At the r²SCAN level, orthorhombic Ni6 P2 Sb4 Sr3 (#71) shows a total magnetic moment per atom of 0.00 Bohr magnetons per atom.
At the r²SCAN level, K2ZnSb(SH)S3 (P-1) shows a total magnetic moment per atom of 0.00 Bohr magnetons per atom.
According to r²SCAN, orthorhombic Mg1 O5 V2 (#63) has a total magnetic moment per atom of 0.00 Bohr magnetons per atom.
At the r²SCAN level, YTiPt6 (P4/mmm) shows a total magnetic moment per atom of 0.00 Bohr magnetons per atom.
At the r²SCAN level, rhombohedral Li1 O6 Ta1 Te1 (#146) shows a total magnetic moment per atom of 0.00 Bohr magnetons per atom.
At the PBEsol level, orthorhombic Au1 La3 Si3 (#44) shows a total magnetic moment per atom of 0.00 Bohr magnetons per atom.
At the r²SCAN+rVV10 level, monoclinic Bi1 Br4 Li1 (#12) shows a total magnetic moment per atom of 0.00 Bohr magnetons per atom.
According to r²SCANh, tetragonal Hg3 Te4 Zn1 (#121) has a total magnetic moment per atom of 0.00 Bohr magnetons per atom.
According to r²SCAN+D4, monoclinic Ag1 F3 Hg2 (#12) has a total magnetic moment per atom of 0.00 Bohr magnetons per atom.
According to r²SCAN+rVV10, tetragonal TlAlF4 (thallium tetrafluoroaluminate) (#127) has a total magnetic moment per atom of 0.00 Bohr magnetons per atom.
At the r²SCAN+rVV10 level, rhombohedral Ca4 La1 Te5 (#166) shows a total magnetic moment per atom of 0.00 Bohr magnetons per atom.
At the r²SCAN level, rhombohedral Al1 O2 Pd1 (#166) shows a total magnetic moment per atom of 0.00 Bohr magnetons per atom.
According to r²SCAN, hexagonal Ni1 Ru5 (#189) has a total magnetic moment per atom of 0.00 Bohr magnetons per atom.
According to r²SCAN, Na4ThMo4O16 (I41/a) has a total magnetic moment per atom of 0.00 Bohr magnetons per atom.
At the r²SCAN+rVV10 level, rhombohedral In2 Nb1 Se6 Ta2 (#155) shows a total magnetic moment per atom of 0.00 Bohr magnetons per atom.
At the r²SCAN level, Ca3LaPd4 (Amm2) shows a total magnetic moment per atom of 0.00 Bohr magnetons per atom.
According to r²SCAN, monoclinic Au3 Ba6 Sb1 (#11) has a total magnetic moment per atom of 0.00 Bohr magnetons per atom.
At the r²SCAN+rVV10 level, trigonal Bi2 Sr2 Te5 (#164) shows a total magnetic moment per atom of 0.00 Bohr magnetons per atom.
According to HSE06, monoclinic Bi2 Ca2 O5 (#11) has a total magnetic moment per atom of 0.00 Bohr magnetons per atom.
At the HSE06 level, tetragonal Ge1 H2 O4 Sr1 (#122) shows a total magnetic moment per atom of 0.00 Bohr magnetons per atom.
According to r²SCAN, orthorhombic Hf1 N2 Ti2 (#71) has a total magnetic moment per atom of 0.00 Bohr magnetons per atom.
At the r²SCAN level, rhombohedral Fe8 Mn1 (#148) (remark: the magnetic order is undecided) shows a total magnetic moment per atom of 2.76 Bohr magnetons per atom.
According to r²SCAN, GdCu4Au (F-43m) (remark: the magnetic order is undecided) has a total magnetic moment per atom of 1.22 Bohr magnetons per atom.
According to HSE06, tetragonal In2 P4 Sn1 Zn1 (#121) has a total magnetic moment per atom of 0.00 Bohr magnetons per atom.
At the r²SCAN level, orthorhombic Hf4 Mg1 O32 Sr23 (#65) shows a total magnetic moment per atom of 0.00 Bohr magnetons per atom.
According to r²SCAN, orthorhombic Cd1 Mg1 S1 Se1 (#33) has a total magnetic moment per atom of 0.00 Bohr magnetons per atom.
According to r²SCAN, 4H-germanium (#194) has a total magnetic moment per atom of 0.00 Bohr magnetons per atom.
According to HSEsol, tetragonal Ba1 Cu1 Se2 (#129) has a total magnetic moment per atom of 0.00 Bohr magnetons per atom.
According to r²SCAN+U, orthorhombic Mn1 Ni6 O8 (#65) has a total magnetic moment per atom of 0.20 Bohr magnetons per atom.
At the r²SCANh level, orthorhombic Cu2 K1 Nb1 S4 (#40) shows a total magnetic moment per atom of 0.00 Bohr magnetons per atom.
At the HSE06 level, CsSbTeO6 (P312) shows a total magnetic moment per atom of 0.00 Bohr magnetons per atom.
At the r²SCAN+rVV10 level, enargite (Cu3AsS4) shows a total magnetic moment per atom of 0.00 Bohr magnetons per atom.